We ran r2SCAN on r2SCAN+rVV10 geometries on the 180° domain wall on (010) in polar orthorhombic (Pca21) Hf0.806Ti0.194O2 (with the tetragonal pattern kept and the polar layers in register, one random arrangement of 216 sites) (remark: not checked against measurements) and found that its wall energy is 205 mJ/m² and its mean barrier for the wall to move one step, held flat (with oxygen staying in its cation tetrahedron) is 47 mJ/m².
When the 180° domain wall on (110) in polar orthorhombic (Pca21) Zr0.75Hf0.25O2 (with the tetragonal pattern kept and the polar layers shifted by half a cell, cations ordered with one Hf in each 12-atom cell) is calculated with r2SCAN (remark: not checked against measurements; the cell's two walls differ), the wall energy is 335.1 mJ/m² and the barrier for the whole wall to move one step (with oxygen staying in its cation tetrahedron) is 18.9 mJ/m².
When the head-to-tail 90° domain wall on (011) in polar orthorhombic (Pca21) Hf0.5Zr0.5O2 (a twin that exchanges b and c, by the operation (a,c,b), cations ordered in planes that alternate along a) is calculated with r2SCAN+rVV10 (remark: not checked against measurements), the wall energy is 291 mJ/m², the barrier for the whole wall to move one step (with oxygen staying in its cation tetrahedron) is 14.4 mJ/m², the field that removes the barrier for the whole wall to move at 0 K (with oxygen staying in its cation tetrahedron) is 1.2 MV/cm, the change in polarization across the wall (with oxygen staying in its cation tetrahedron) is 76.5 μC/cm² and the expansion across the wall is 10 pm.
We ran LDA on r2SCAN+rVV10 geometries on the 180° domain wall on (100) in polar orthorhombic (Pca21) HfO2 (with the tetragonal pattern kept and the polar layers shifted by half a cell, strained across the polar axis by 0% along a and -3% along b) (remark: not checked against measurements; the functionals may have ended in unlike forms of the wall) and found that its wall energy is 608.8 mJ/m².